{"formula": "(11-20)-oriented Na₂TaNbO₆ surface", "sg": "No. 148", "case": "11.0 Å film", "xc": "GGA-PBEsol", "mean distance to the closest neighbouring atom [angstrom]": 1.967, "geometric slab thickness excluding atomic radii [angstrom]": 10.36, "minimum atomic pair distance r_min [angstrom]": 1.785}